Simulation summary

Task: estimate the DFT (LDA) result for cubic CsPbCl3 (Pm-3m).
Answer: formation energy per atom -1.7 eV per atom

Q: What does HSE06, corrected for spin-orbit coupling give for neodymium sesquitelluride (Pnma)?
A: The formation energy per atom is -1.7 eV per atom.
When Nd2Te3 (phase not stated) is measured, the formation enthalpy is -190 kcal/mol, or -1.65 eV/atom (298 K).

Q: What does vdW-DF-cx give for hP12-WB2 (P63/mmc)?
A: The formation energy per atom is -0.4 eV per atom.

Q: What does DFT-r2SCAN give for lacunar spinel GaV4S8 (F-43m)?
A: The formation energy per atom is -1.1 eV per atom.

Q: What does optB86b-vdW give for Heusler Ni2NbGa (Fm-3m)?
A: The formation energy per atom is -0.4 eV per atom.

Task: estimate the PBE+U result for ferrous orthosilicate (Pnma).
Answer: formation energy per atom -2.2 eV per atom
Experiment gives it a formation enthalpy of -1479.3 kJ/mol (fayalite, 298 K).

Q: What does B3LYP give for Na2B8O13 (P21/c)?
A: The formation energy per atom is -2.6 eV per atom.
As measured, it has a formation enthalpy of -5902.8 kJ/mol (298 K).

Q: What does BLYP give for Ge1 Te4 Zr1 (Cmc21) (remark: it relaxed far from the starting structure)?
A: The formation energy per atom is -0.5 eV per atom.

Q: What does DFT-PBEsol give for potassium wolframate (C2/m)?
A: The formation energy per atom is -2.2 eV per atom.
In the lab, it shows a formation enthalpy of -1581.6 kJ/mol (monoclinic, 298 K).

Q: What does revTPSS give for lacunar spinel GaV4Se8 (F-43m)?
A: The formation energy per atom is -0.8 eV per atom.

Q: What does HSE06, corrected for spin-orbit coupling give for Ag1 Bi1 P2 Se6 (R-3)?
A: The formation energy per atom is -0.2 eV per atom.

Task: estimate the vdW-DF3-opt2 result for Ba2BiInS5 (barium bismuth indium sulfide) (Cmc21).
Answer: formation energy per atom -1.4 eV per atom

Task: estimate the r2SCANh result for tetraindium triselenide (Pnnm).
Answer: formation energy per atom -0.6 eV per atom

Q: What does r2SCAN+D4 give for monoclinic TlGaSe2 (C2/c)?
A: The formation energy per atom is -0.7 eV per atom.

Task: estimate the revPBE+D3 result for Ca2Ta2O7 (C2).
Answer: formation energy per atom -3.0 eV per atom

Task: estimate the rVV10 result for Re4Si7 (rhenium silicide) (Cm).
Answer: formation energy per atom -0.3 eV per atom